Calculated properties

the reaction CH3N(CH2)CH3* → CH3N(CH)CH3* + H* on Al-terminated D023-ZrAl3(110) by optB88-vdW//rev-vdW-DF2 (remark: not checked against measurements) -> reaction energy (each species adsorbed separately) 0.84 eV
CH3CHCH2N(CH3)CH3* → CH3N(CH3)CH2CHCH2* + H*, Al/Cu-terminated θ-CuAl2(101) by RPBE//rev-vdW-DF2 (remark: not checked against measurements) -> reaction energy (each species adsorbed separately) 0.34 eV
cleavage of hydrogen from surface-bound CH3CH2CH2N(CH3)CH3, with CH3CHCH2N(CH3)CH3 and H both staying adsorbed, on Ni2Al3(10-11) terminated by aluminum by rev-vdW-DF2 (remark: not checked against measurements) -> reaction energy (each species adsorbed separately) -0.67 eV
CNH2* → NH2* + C* step on the mixed Mo/Si-terminated (110) surface of tetragonal MoSi2 by r2SCAN+rVV10//rev-vdW-DF2 (remark: not checked against measurements) -> reaction energy (each species adsorbed separately) -0.30 eV